DFT results

- tetragonal (P42/nmc) ZrO2 with Ga on 6.25% of the cation sites and compensating vacancies on 1.56% of the O sites, clamped to the polar phase's (111) plane at -3% biaxial strain, in its own lowest orientation, one quasi-random Zr30Ga2O63 cell: r2SCAN+rVV10 (remark: this method missed its lab check) energy relative to the antipolar Pbca film -59.7 meV per formula unit